Simulation summary

* ScGdTeO6 (P321, #150): r2SCAN, with faces that a learned potential relaxed and DFT didn't E_f (5 nm NP, from slabs relaxed by MLIP, not DFT) -2.569 eV/atom